crystal & system & method & remark & reaction energy to the adsorbed products, relative to the separated reactants [eV] \\
\hline
pristine Ru(0001) & reaction RuCp2 → C10H9Ru* + H* (by C-H scission; RuCp2 = bis(cyclopentadienyl)ruthenium) at a full inhibitor layer of bis(dimethylamino)dimethylsilane (bound by SiMe2(NMe2)2 → SiC6H17N2* + ½ H2; 1.9 per nm²), A = 1.57 nm² per cell & r²SCAN+rVV10 & not checked against measurements; the inhibitors move aside, over an unknown barrier & -0.12 \\